First-principles data

crystal & case & functional & remark & initial-state C 1s binding-energy shift from the perfect crystal (mean over 2 atoms 2.7 Å from the defect's centre) [eV] & initial-state C 1s binding-energy shift from the perfect crystal (mean over 2 atoms 2.8 Å from the defect's centre) [eV] & initial-state C 1s binding-energy shift from the perfect crystal (one atom 3.4 Å from the defect's centre) [eV] & initial-state C 1s binding-energy shift from the perfect crystal (one atom 3.9 Å from the defect's centre) [eV] & initial-state C 1s binding-energy shift from the perfect crystal (mean over 2 atoms 4.0 Å from the defect's centre) [eV] & initial-state C 1s binding-energy shift from the perfect crystal (mean over 2 atoms 4.4 Å from the defect's centre) [eV] \\
\hline
4H-SiC & nearest-neighbor O_C–Si_C pair, 4H, Q = +2, C–Si bonds of 1.88–1.90 Å (4 bonds) at one C site and 1.89 Å (4 bonds) at the other & DFT (r2SCAN) & such values missed their lab check & 0.87 & 1.12 & 1.02 & 1.15 & 0.81 & 0.90 \\